Computed values

1. a free-standing (110) film of 8 cation layers cut from α-PbO2-type (Pbcn) GeO2, indexed on a 4.3 × 5.3 × 4.8 Å cell, bare: r²SCAN+rVV10 (remark: the same calculation in HSE06 missed its lab check; the k-mesh can miss a band edge) ionisation energy (from the bulk band edge, mean of both faces) 8.31 eV
2. diamond-cubic germanium (Fd$\bar{3}$m), substitutional indium impurity paired with a substitutional sulfur impurity (InGe–SGe), ground-state configuration in each charge state: r2SCAN relaxation volume (charge +1, Fermi level at the valence band top) 11.9 Å³, relaxation volume (charge +1, Fermi level at the conduction band bottom) 19.3 Å³, slope of the formation energy with tensile biaxial strain in the (001) plane (charge +1, Fermi level at the valence band top) -69 meV/%, slope of the formation energy with tensile strain under uniaxial stress along [110] (charge +1, Fermi level at the valence band top, minimum over orientations) -39 meV/%, slope of the formation energy with tensile strain under uniaxial stress along [110] (charge +1, Fermi level at the valence band top, maximum over orientations) -28 meV/%
3. the reaction (CH3)2NNH2* → CH3N(CH2)NH2* + H* on Mo(110) precovered with 1.7 C6H6 per nm², 1.75 nm² cell: RPBE//rev-vdW-DF2 (remark: the clean surface's cell may differ in width) energy of the transition state less that on the clean surface, both relative to the gas 0.51 eV
4. hexagonal lanthanum oxide, nitrogen dopant on an oxygen site paired with a zirconium dopant on a lanthanum site (NO–ZrLa), charge -2, on the O site with 6 La at 2.73 Å, atom: N with 1 Zr at 2.09 Å and 5 La at 2.69 to 3.25 Å, part of the defect: HSE06 ΔSCF on r²SCAN geometries (remark: such values missed their lab check) core-level N 1s binding-energy shift (relative to N on O's site at charge -1) 0.14 eV